First-principles data

Calculations on CaSbO<sub>3</sub> [C2/m] (lattice parameters set to SrSbO<sub>3</sub> values) with LDA yield a directionally averaged hole effective mass (harmonic mean) of 1.204 m0.
With r2SCAN, we obtain for UAsSe [P4/nmm] an elastic modulus C<sub>13</sub> of 46.72 GPa, an elastic modulus C<sub>33</sub> of 127.0 GPa, an elastic modulus C<sub>44</sub> of 49.91 GPa, a maximum site-projected spin moment of 2.424 Bohr magnetons, a ν<sub>H</sub> of 0.247 and a polycrystalline longitudinal sound velocity of 3.970 km/s. When UAsSe (P4/nmm) is measured, the ordered moment is 1.5 μB (ZrSiS type, for U).
With PBEsol, we obtain for TiS [P-6m2] an electronic density of states near the Fermi level (within about 0.2 eV) of 0.186 states/eV per atom and an average Fermi velocity of 2.253 10⁵ m/s.
With PBEsol, we obtain for Mg<sub>4</sub>RhCu<sub>2</sub>Ag [R-3m] a formation energy from the elements of -0.20 eV per atom.
With r2SCAN, we obtain for TaWZr<sub>2</sub>C<sub>4</sub> [R-3m] a formation energy from the elements of -0.74 eV per atom.
With LDA, we obtain for Cd2Pb2S2SeTe [Amm2] a V/N of 30.0 Å^3/atom.
Calculations on Hg<sub>3</sub>Zn<sub>4</sub>Te<sub>7</sub> [R3m] ((0001) biaxial strain, ε = -4.5%) with r2SCAN yield an elastic strain energy of 36.15 meV per atom and an average in-plane stress (tensile positive) of -4.262 GPa.
Calculations on Ti<sub>3</sub>MoAl<sub>2</sub> [P-3m1] with LDA yield an electronic density of states near the Fermi level (within about 0.2 eV) of 0.469 states/eV per atom.
With r2SCAN, we obtain for Mn2AlGaGe2 [Imma] (no spin) (remark: doubtful: it includes the strain energy of another functional's geometry) an energy relative to the FM-initialized state of 558.5 meV per Mn atom.
With PBEsol, we obtain for TiNb4 [C2/m] (+1.6% uniaxial strain along [100], other dimensions held) a calculated energy gap of 0.00 eV.
With r2SCAN+D3(BJ), we obtain for Hf2VS2Se4 [P-3m1] (+1.6% uniaxial strain along [0001]) an electronic density of states near the Fermi level (within about 0.2 eV) of 0.232 states/eV per atom, a spin polarization near the Fermi level of 78.08 %, a maximum site-projected spin moment of 1.411 Bohr magnetons, an elastic strain energy of 0.527 meV per atom and a uniaxial stress (+ tensile, − compressive) of 0.489 GPa.
With PBEsol, we obtain for Ti12HfIn3 [Imm2] a V/N of 17.6 Å^3/atom.
Calculations on YCl<sub>3</sub> [P6<sub>3</sub>/m] with PBEsol yield an elastic modulus C<sub>33</sub> of 83.80 GPa, an elastic modulus C<sub>44</sub> of 36.24 GPa, a ν<sub>H</sub> of 0.275, a polycrystalline longitudinal sound velocity of 4.362 km/s, an aggregate shear-wave velocity V<sub>S</sub> of 2.430 km/s and a Θ<sub>D</sub> (elastic) of 283.2 K.
Calculations on C<sub>6</sub>H<sub>6</sub>IP [P2<sub>1</sub>/m] (under uniaxial strain of -2.4% in the [010] direction) with r2SCAN+D3(BJ) yield a V/N of 13.1 Å^3/atom.
Calculations on Sc<sub>4</sub>RuPd<sub>2</sub>Zn [R-3m] with r2SCAN+rVV10 yield a formation energy from the elements of -0.74 eV per atom.
Calculations on Sr2HfFeO6 [Fm-3m] with PBEsol yield an elastic modulus C<sub>44</sub> of 92.41 GPa, a maximum site-projected spin moment of 1.655 Bohr magnetons, a ν<sub>H</sub> of 0.258, a polycrystalline longitudinal sound velocity of 6.861 km/s, an aggregate shear-wave velocity V<sub>S</sub> of 3.917 km/s and a Θ<sub>D</sub> (elastic) of 567.4 K.
Calculations on Hf<sub>3</sub>TaS<sub>2</sub>Te<sub>5</sub>Se [Pm] with HSE06+D3(BJ) yield a calculated energy gap of 0.00 eV.
Calculations on In3AlP3As [Amm2] with PBEsol yield an electron effective mass m* of 0.07 m0.
Calculations on SrNiSn<sub>2</sub>Ge [I4mm] with HISS (remark: without LO-TO splitting) yield a maximum zone-center phonon frequency (no LO-TO splitting) of 235 cm⁻¹.
With PBEsol+DMFT, we obtain for L12-ordered Fe<sub>3</sub>Pt (+4.5% uniaxial deformation along [110], cell otherwise fixed) a calculated energy gap of 0.00 eV.
With r2SCAN, we obtain for PtPdAgGa [P4mm] a Θ<sub>D</sub> (elastic) of 267.4 K.
Calculations on HfNi<sub>2</sub>Si<sub>2</sub> [I4/mmm] (under uniaxial strain of -0.5% in the [110] direction) with PBEsol yield an electronic density of states near the Fermi level (within about 0.2 eV) of 0.529 states/eV per atom, an elastic strain energy of 0.228 meV per atom and a uniaxial stress (+ tensile, − compressive) of -1.043 GPa.
With PBEsol0, we obtain for C<sub>4</sub>S<sub>6</sub> [P2<sub>1</sub>/c] a calculated E<sub>g</sub> (direct) of 3.017 eV.
With PET-OMat-S+D3(BJ) (machine-learned potential), we obtain for chalcopyrite AgAlS<sub>2</sub> [I-42d] ((100) biaxial strain, ε = +1%) an elastic strain energy of 0.761 meV per atom and an average in-plane stress (tensile positive) of 0.578 GPa.